Calculated properties

HSE06 on r2SCAN geometries run on amorphous In-Ga oxide (In:Ga = 1:2), H atom (of a hydroxyl; nearest O at 1.003 and 1.65 Å; its O has Ga at 1.91 Å (which has 5 O), Ga at 2.07 Å (5 O), In at 2.31 Å (6 O)) at interstitial H (charge +1; as a hydroxyl; nearest metals Ga at 2.3 Å, Ga at 2.5 Å, Ga at 2.6 Å, In at 2.8 Å and In at 2.9 Å) (remark: such values missed their lab check, which had only other elements; a learned potential made the glass) finished: electric quadrupole coupling constant C_Q of the ²H nucleus = 0.182 MHz, asymmetry parameter η of the electric field gradient tensor = 0.02